DFT results

Within r²SCAN on HSE06 geometries, Ga on Hf's site next to Ti on Hf's site in HfZrO4 (space group Pc) (polar orthorhombic phase, Hf and Zr in alternate (001) planes, charge 0, spin 1/2, about C1 symmetry, nucleus: Zr with 7 O at 2.03 to 2.29 Å, 3.53 Å from the atom with the most spin) (remark: hardly checked against measurements for such a metal; a lower, rearranged state exists; the isotropic part is numerically unsure by about 3 MHz; the isotropic part lacks core polarization; in a test radical the isotropic part was over 25% off the all-electron value) is found to have an isotropic ⁹¹Zr hyperfine coupling a of 4.83 MHz. Within DFT-r2SCAN, diffusion of the Ti vacancy along the Σ11 (113)[1-10] symmetric tilt grain boundary in rock-salt TiN (remark: not checked against measurements) is found to have a migration barrier (along [33-2]) of 2.51 eV. Within DFT-r2SCAN, C on B's site next to interstitial H in h-BN (space group P63/mmc) (at the measured lattice, charge 0) is found to have a Bader charge of N (one atom 4.2 Å from the defect's centre) of -2.22 e. An O atom (bonded to 1 In, 1 Ga and 1 Zn at 1.81 to 2.05 Å) in amorphous indium gallium zinc oxide with an atomic ratio of In:Ga:Zn = 2:1:1 (quenched sample no. 8, free of defects) was studied in HSE06 on r²SCAN geometries (remark: such values missed their lab check; a learned potential made the glass), where its quadrupole coupling C_Q of ¹⁷O equals 4.69 MHz.